Calculated properties

| formula | space group | theory | result |
|---|---|---|---|
| Mg3Zn2In | P4/mmm | r2SCAN meta-GGA | N(E) within ~0.2 eV of E_F 0.329 states/eV per atom; polarization-averaged intraband plasma energy 8.938 eV; ħω_p,ab 8.803 eV; intraband plasma frequency ω_p (E ∥ c) 9.201 eV; product of resistivity and electron mean free path, averaged over directions 8.639 10⁻¹⁶ Ω m²; basal-plane ρλ 8.961 10⁻¹⁶ Ω m² |
| SrZnPd2Ga | I-4m2 | PET-OMAD-S (machine-learned potential) | bulk modulus K 82 GPa |